Simulation summary

BaNiF4 (Cmc21), (100) surface, ending in BaNiF4 over BaNiF4, from the bulk band edges; r2SCAN+U; electron affinity (EA): 1.20 eV
tetragonal MgAl2SiN4 (I-42m, #121), (110) face, MgSiN2-terminated, with N beneath, from the bulk band edges; HSE06; electron affinity (EA): 1.78 eV